Calculated properties

Na2La2SSe3 [P3m1]
functional: SevenNet-0+D3(BJ) (machine-learned potential)
volume per atom: 27.3 Å³ per atom

Pt-Cd-Zn compound Pt2CdZn [Pmmm], in the unit cell of Pt2AgZn
functional: HSEsol+SOC
mean density of states in a window of roughly ±0.2 eV centred on EF: 0.212 states/eV per atom
mean carrier speed at the Fermi energy: 11.29 10⁵ m/s